Computed values

| Crystal | Space group | Case | Method | Remark | Energy of substitution [eV] |
|---|---|---|---|---|---|
| orthorhombic TiIr₂Al₈ | Immm | Ag substitutional on Ir, 1 in every 6 substituted | SevenNet-l3i5 (machine-learned potential) | - | 2.95 |
| auricupride (AuCu₃) | - | Ge substitutional on Au, 1 in every 8 substituted | GGA-PBEsol | - | 0.14 |
| orthorhombic CsCuS | Cmcm | Se substitutional on S, 1 in every 12 substituted | r²SCAN | - | 0.21 |
| monoclinic Zr₅NbC₆ | C2/m | Si substitutional on C (site 2 of 2), 1 in every 18 substituted | HSE | - | 2.79 |
| cubic Rb₂LaOsO₆ | Fm-3m | Sc substitutional on La, 1 in every 4 substituted | AM05 | doubtful: it includes the strain energy of another functional's geometry | 0.82 |
| stannite-type Cu₂CdSnS₄ | - | vanadium substitutional on Cd, 1 in every 4 substituted | r²SCAN | - | 0.49 |
| trigonal NbB₂ | P-3m1 | Ge substitutional on Nb, 1 in every 18 substituted | HSE | - | 5.60 |
| Sc9In3O2 | P-3m1 | N substituting for O, 1 in 4 | r²SCAN | - | 1.76 |